GGA-PBEsol run on ZnFeLa2C in P4/mmm, tetragonal finished: D(E) averaged from about 0.4 eV below to about 0.4 eV above E_F = 0.720 states/eV per atom